Sc3TeSe2 in P-3m1 | PBE+D3(BJ) | theoretical bandgap: 0.00 eV
VInTe4 in P-6m2, ferromagnetic (0001) planes stacked antiferromagnetically | PBE+D3(BJ) | theoretical bandgap: 0.00 eV
Hg3Cd2ZnS3Te3 in Cm | PBE0 | theoretical bandgap: 0.80 eV
Cu7TlO4 in C2/m | r²SCAN | theoretical bandgap: 0.77 eV
Au3Bi in Pmmn | PBEsol | theoretical bandgap: 0.00 eV
SnPr2Ge2 in P4/mbm | PBEsol | theoretical bandgap: 0.00 eV
ordered Mg0.5Zn0.5O in Pmma, (100) biaxial strain, ε = +1% | HSE06@PBE | theoretical bandgap: 3.18 eV; vs experiment: Mg0.5Zn0.5O (alloy): band gap 4.5 eV (film)
BaSrTi2O6 in Amm2, +1.5% uniaxial strain along [001] | LDA | theoretical bandgap: 1.74 eV; vs experiment: Ba0.5Sr0.5TiO3 (alloy, Pm-3m): optical gap 3.2 eV (film, spin-coated at 8000 rpm on Si(100), annealed 850 C, reflectance Tauc plot)